r2SCAN molecular dynamics gives the recoil ejection of Ga from the surface of GaN(10-10) surface without adsorbates (θ = 25° from the outward normal, φ random over open azimuths, Ga with 3 Ga-N surface bonds sitting 0.26 Å beneath the highest atom, ER = 10.73 eV, 0.99 nm² cell, T = 0 K, one trajectory) a Ga height change z(105.38 fs) − z(0) of 3.51 Å and a Ga height change z(130.64 fs) − z(0) of 4.04 Å.